Computed values

Crystal  Space group  System  Method  Remark  Result
B1-phase Al0.67Sc0.33N with Zn occupying 8.33% and Si occupying 8.33% of cation sites  -  relaxed lattice parameters and positions (zero stress), one Al24Sc16Si4Zn4N48 SQS, no configurational averaging  r2SCAN+rVV10  this method missed its lab check  energy difference from the wurtzite phase, E − E_wurtzite 182.3 meV per formula unit
cubic RuSi  Pm-3m  Sb diffusion by exchange with a vacancy, on the Si sublattice, in a pair with one Si vacancy  optB86b-vdW on r2SCAN geometries  not checked against measurements  solute–vacancy binding energy (positive = attractive) 0.51 eV
HF-induced splitting of In(OH)F(H2O)-NHIn(OH)2(H2O) (InN model cluster) at its In–N bond under aqueous conditions  -  extra explicit waters: 3, etchant: 1 M, path: new group binds to the metal first  LC-ωPBE-D3(BJ)/SMD//B3LYP-D4  this method missed its lab check; the change with temperature is unreliable; the metal has fewer neighbors than in many solids, so may react far more easily than its film; the metal may hold too few waters; ωB97M-V's barriers on metals are below measured ones; forms with a further bridge, which can be much lower, were left out  log10 of the Eyring rate constant per bond (s⁻¹) at 80 °C and 1 M etchant 2.5
the aqueous oxidation of the Si-Si bond of Si(SiH3)3-SiH3 (a cluster model of silicon) by H2O2 with HF  -  3 further explicit waters, etchant at 1 mol/L, its parts already together, multistep oxidation  r2SCAN-D4/SMD//B3LYP-D4  this method missed its lab check  free energy of the product complex with respect to the isolated reactants at 25 °C -431.1 kJ/mol
rutile TiO2  -  Tc substitutional on Ti, charge -1, spin 1, about D2h symmetry, nucleus: Ti with 6 O at 1.92 to 1.98 Å, 3.6 Å from the atom with the most spin, mean of 4 alike  PBEsol on HSE06 geometries  not checked against measurements  quadrupole coupling constant eQV_zz/h for titanium-47 10.9 MHz
MgZn3Se4  P-43m  interstitial Si, an ordered alloy  DD-RSH-CAM  -  d_min(Si–Se), q = +2 2.46 Å; d_min(Si–Se), q = +1 2.34 Å; d_min(Si–Zn), q = 0 2.30 Å; d_min(Si–Se), q = -1 2.27 Å; d_min(Si–Zn), q = -2 2.31 Å
O vacancy near the interface of a SiO2 layer on the polar faces of Al0.25Ga0.75N  -  5.8 Å deep in a-SiO2 on N-face Al0.25Ga0.75N (000-1), interface 2, 2 Si neighbours  hybrid DFT (HSE06)  one site in one model  total spin magnetization in charge state +1 1 μB; minimum silicon–silicon separation across the vacancy in the +1 charge state 3.41 Å; maximum Hirshfeld spin moment on a single atom (Si), charge state +1 0.58 μB
borosilicate glass (BSG) with 4 B atoms per 15 Si atoms (Si30B8O72 cell)  -  reaction B-O + H2 → B-H + H-O of one molecule with one B-O bond, post-reaction structure for one representative 1.36 Å bond, target B linked to 3 O, leaving-group O linked to 1 B and 1 Si at 125° to that bond  r2SCAN+rVV10  the glass is a bond-switching model; the attacked bond doesn't fully break  q_Bader(attacked B) 2.27 e; Bader charge on the leaving O atom -1.49 e; AIM charge on the attacking hydrogen atom from the reactant molecule -0.64 e; Bader effective charge of the H atom that undergoes transfer 0.68 e